gaseous PtCpMe3, name: (cyclopentadienyl)trimethylplatinum / ωB97X-D3(BJ) / distance from the Pt centre to the nearest ligand C atom: 2.047 angstrom / longest center-to-ligand Pt–C distance: 2.328 angstrom / ∠C–Pt–C: 86 ° / angle at Pt between C and the center of the Cp ring: 128 °
ordered Ga0.75Al0.25P [P-43m, #215], Sr on the Ga site, chemically ordered alloy, elemental reservoirs (Δμi = 0 for all species) / HSE (remark: not checked against measurements) / defect formation energy with EF halfway between the VBM and CBM: 1.62 eV / preferred defect charge q with the electron chemical potential at mid-gap: -1 e / energy of formation for net charge 0 with the electron chemical potential at the VBM: 2.18 eV / energy of formation for net charge -1 with the electron chemical potential at the VBM: 2.76 eV
otherwise chlorine-covered germanium (001)-(2×1) surface, reaction Cl* + H* → HCl(g) (recombinative desorption) at the two atoms of one dimer (Ge-Cl and Sn-H), surface supercell of 2.56 nm² / r2SCAN+rVV10 / zero-point energy correction to the activation energy: -0.08 eV / ZPE contribution to the reaction energy, taken to the separated products: -0.04 eV
unsupported 6-cation-layer HfO2 (101) slab cleaved from the tetragonal P42/nmc phase, indexed on a 3.6 × 3.6 × 5.2 Å cell, with 2 H2O taken up on each face, doped with 1 Si for Hf per 45 Å² cell, dopants in the outermost cation layer at the face with the lower vacuum level before doping / one-shot HSE06 on r2SCAN+rVV10 orbitals and geometries (remark: not checked against measurements; includes the doped film's leaving its phase) / Si incorporation energy with uptake of α-cristobalite SiO2 and release of monoclinic HfO2: 0.194 eV per Si
pristine Ta(110) surface, removal of one surface atom as Ta(g), cell area 0.92 nm² / r2SCAN+rVV10 (remark: not checked against measurements; an upper bound) / removal energy at the easiest site found, with any ligands taken from the surface: 9.87 eV
gaseous PbO2, name: lead dioxide / binary-encounter-Bethe (BEB) theory on G0W0 levels//ωB97X-D3(BJ) (remark: not checked against measurements; too low, as an outer core shell is left out) / electron energy E_max at peak ionization cross section: 78 eV
vitreous Na2Si2O5, reaction Na-O + NH3 → Na-NH2 + H-O of one molecule with one Na-O bond, for cleavage of one typical Na–O bond of length 2.24 Å, Na center bound to 5 O, departing O bound to 1 Si and 3 Na, angles at O of 86°, 116° and 120° to the bond / r2SCAN+rVV10 (remark: a learned potential made the glass; other bonds change too; the attacked bond doesn't fully break; includes a lasting rearrangement of the glass) / ΔZPE of reaction (vs. free molecule + bare glass): 0.01 eV
a parallel bilayer of GaSe in AbbA AbbA stacking, under a vertical pressure of 2 GPa, sites lettered from the bottom, anions in capitals / LDA (remark: not checked against measurements) / enthalpy (energy) relative to the AbbA BccB stacking: 160.53 meV per unit cell / d_int (distance between the layers' facing atomic planes): 3.501 angstrom
beta-Ga2O3, complex of Ca on the Ga site and an O monovacancy, mean bond lengths 1.84 Å to the 4 O neighbours of the Ga site and 1.91 Å to the 3 Ga neighbours of the O site, net magnetization 2 μB at charge +3 and 1 μB at charge +2 / DD-r2SCAN (remark: the host also self-traps holes; such values missed their lab check) / vertical photoionization energy for hole emission from charge state +3: 2.62 eV
gallium zinc oxide (amorphous, 1 Ga per 2 Zn), Zn atom (bonded to 4 O; 2.47 Å from the defect) at interstitial H (charge +1; as a hydroxyl; nearest metals Zn at 2.4 Å, Zn at 2.5 Å, Zn at 2.6 Å, Zn at 3.2 Å and Zn at 3.2 Å) / r²SCAN (remark: such values missed their lab check; a learned potential made the glass) / ⁶⁷Zn quadrupolar coupling constant C_Q: -10.9 MHz / EFG tensor asymmetry: 0.76
isolated Au adatom on Al(111) under 1.5% biaxial tensile strain / r2SCAN+rVV10 / adatom–surface-atom exchange energy: 0.141 eV
B atom occupying an Ru site in amorphous Ru50Ti50, site average / r²SCAN (remark: a learned potential made the glass) / q_Bader(B): -0.96 e / V_Bader(B): 12.3 Å^3 / atomic magnetic moment of B: 0 μ_B / distance from B to its nearest neighbor: 2.27 angstrom
gallium zinc oxide (amorphous, 5 Ga per 1 Zn), Zn atom (bonded to 4 O at 1.91 to 2.04 Å), pristine structure from quench run 4 / r2SCAN with semicore states (remark: such values missed their lab check; a learned potential made the glass) / ⁶⁷Zn quadrupolar coupling constant C_Q: 39.0 MHz
ZnO(10-10) (wurtzite), fluorinated, 11.9 F per square nanometre, surface Zn atom (bonded to 2 F and O, and to Cl of the adsorbate; 1.3 Å below the adsorbate-free surface's top heavy atom) beside reacted HCl (split into Cl (on Zn) and H (on O)), surface concentration Γ = 0.75 nm⁻² / HSE06 ΔSCF on r2SCAN+rVV10 geometries (remark: its lab check passed, but had no case like this; the surface is metastable, as it has a lower form; its calibration, in a metal, may not carry over; other products may be lower) / Zn 2p3/2 core-level binding energy (CLBE, from the surface's pre-adsorption vacuum level, aligned to one measured peak): 1029.11 eV
Si [Fd-3m], interstitial Pt at the 90° Shockley partial, Burgers vector 1/6⟨112⟩, line along ⟨110⟩, glide plane (111), core structure: glide set, with the single-period reconstruction, one defect per 15.4 Å of line / r²SCAN / dNN(Pt) at the dislocation core, q = 0: 2.34 angstrom / Löwdin Q(Pt), core site, charge state 0: 0.35 e / distance of the lowest-energy site from the dislocation core centre, charge state 0: 2.1 angstrom / percentage excess in Voronoi volume, in the pristine core, at its preferred site in charge state 0: 2.7 %
polar orthorhombic (Pca21) HfO2 with Sn on 6.25% of the cation sites, (001) film at +2% biaxial strain, one quasi-random Hf30Sn2O64 cell, uniform polarization reversal with oxygen crossing the cation planes, through Pbcm / r2SCAN+rVV10 / volume per cation at the transition state: 32.89 Å^3 / calculated electronic band gap (at the transition state): 4.00 eV